DFT results

We ran DFT (r2SCAN) on a free-standing [0001] nanowire (d = 0.44 nm) of Pd2Al3 (P-3m1, #164) (5 atoms/cell, cell formula Al3Pd2) (remark: not checked against measurements) and found that its formation energy per atom relative to the parent bulk crystal at 0 K is 1.485 eV per atom and its surface excess energy based on nominal area at 0 K is 1.66 J m⁻².
We ran ωB97M-V//PBE0-D3(BJ) on the gas-phase reaction Zn(C5Me5)2 → Zn(C5Me5) + C5Me5 (remark: not checked against measurements) and found that its ΔG (700 K, 1 bar) is 100 kJ/mol.